ZrO2:Y (Pca2₁, 12.5% cation-site substitution, 3.12% of O sites vacant for charge balance), (001) film at 0% biaxial strain, one quasi-random Zr28Y4O62 cell
functional: r2SCAN+rVV10
remark: a more distorted form of the stress-free polar phase is lower
average QTAIM atomic charge of Y: 2.26 e
average QTAIM atomic charge of Zr: 2.68 e
average QTAIM atomic charge of O: -1.35 e

Y,Cl-codoped t-ZrO2 (P42/nmc) with 6.25% Y on the cation sublattice and 3.12% Cl on the anion sublattice, stress-free, one quasi-random Zr30Y2O62Cl2 cell
functional: r2SCAN+rVV10
average QTAIM atomic charge of Y: 2.25 e
average QTAIM atomic charge of Zr: 2.68 e
average QTAIM atomic charge of O: -1.35 e
average QTAIM atomic charge of Cl: -0.69 e

tetragonal polymorph of Hf0.5Zr0.5O2 (P42/nmc) with 9.38% of its cation sites taken by Y and 9.38% by V, stress-free, one quasi-random Hf13Zr13Y3V3O64 cell
functional: r2SCAN+rVV10
average QTAIM atomic charge of Y: 2.26 e
average QTAIM atomic charge of Hf: 2.74 e
average QTAIM atomic charge of Zr: 2.69 e
average QTAIM atomic charge of V: 2.33 e
average QTAIM atomic charge of O: -1.32 e